First-principles data

the study of adsorption in HSE06+D4 (starting from r2SCAN's structures) gives the (110) surface plane of Au2CuAl [No. 225] an E_ads of COOH (HSE06+D4) of -0.98 eV, an E_ads of HCOO (HSE06+D4) of -1.95 eV and a HSE06+D4 adsorption energy difference (COOH minus HCOO) of 0.98 eV.